Simulation summary

CdBiO$_2$Cl (P2$_1$/m) by PBE+D3(BJ) → mean spacing of the layers 5.983 Å
La$_2$NP (R$\bar{3}$m), O substitutional on N, +1% (0001) biaxial strain ({111} of the parent cubic lattice), 1 out of 7 replaced by SevenNet-0 (machine-learned potential) → substitution energy -3.18 eV
InGaS$_2$ (P$\bar{6}$m2) by HSE06@PBE → calculated widest gap near the Fermi level 1.757 eV, calculated gap between filled and empty levels 1.757 eV
Sn2Ge2Te3Se (Cm) by PET-OMat-S (machine-learned potential) → bulk modulus 28 GPa
HfZrN2 (P-6m2), (11-20) surface, 4.8 Å film by r2SCAN meta-GGA (remark: doubtful: it includes the strain energy of another functional's geometry) → surface energy 2.63 J/m2
HfZrO4 (Pmmn), (010) surface, 7.2 Å film by DFT (PBE) → ionization potential 5.94 eV
AlTaO$_4$ (I4$_1$md), (110) surface, slab thickness = 6.9 Å by DFT (PBE) → ionization potential 7.96 eV
NbMoReS$_6$ (Cm) by r2SCAN+D3(BJ) → mean spacing of the layers 6.164 Å
Sn$_2$Ge$_2$S$_3$Te (Pm), sheet, thickness 1 layer by rev-vdW-DF2 → electron effective mass 0.23 m_e
Ge$_2$TeSe (Pmc2$_1$), sheet, thickness 1 layer by vdW-DF-cx (remark: doubtful) → electron effective mass 0.11 m_e
YCl3 (C2/m), sheet, 2 layers by LAK (remark: doubtful) → electron effective mass 1.37 m_e
rock-salt TaC (Fm$\bar{3}$m), (110) surface, slab thickness = 6.3 Å by DFT (PBE) (remark: doubtful: it includes the strain energy of another functional's geometry) → surface energy 3.26 J/m2 [measured: TaC (phase not stated): mean surface energy = 1.29 J/m² (1373 K)]
zinc-blende GaN (F-43m), (110) surface, 4.9 Å film by PET-OMat-S (machine-learned potential) → surface energy 1.79 J/m2
InGaSe$_2$ (P6$_3$mc) by HSE06@PBE → calculated band gap 1.06 eV
InGa$_4$AlP$_6$ (P3m1), Ti substitutional on Ga (site 1 of 4), substitution level 1/12 by r2SCAN meta-GGA → substitution energy 0.27 eV
Be$_2$Zn$_3$S$_4$Se (R3m) by r2SCAN meta-GGA → calculated widest gap near the Fermi level 2.689 eV, calculated gap between filled and empty levels 2.689 eV